Compound & Space group & Theory & V/N [Å^3/atom] \\
\hline
PtLiH & P$\bar{6}$m2, no. 187 & r²SCAN+rVV10 & 11.0 \\
Ir4GeSi3 & Pm & r²SCAN & 14.5 \\
ZnBe$_{3}$V$_{2}$ & P6$_{3}$/mmc, no. 194 & GGA-PBEsol & 10.3 \\
PtBaF$_{4}$ & I4/mcm, no. 140 & r²SCAN+rVV10 & 17.3 \\
LaAl3Sn2O8 & Pn-3m & r²SCAN & 15.7 \\
double perovskite In$_{2}$MnNiO$_{6}$ & - & r²SCAN+U & 10.4 \\
C15b Laves phase SnCu$_{4}$Mg & - & r²SCAN & 14.2 \\
Bi$_{2}$BaKO$_{6}$ & Fm$\bar{3}$m, no. 225 & r²SCAN+rVV10 & 15.4 \\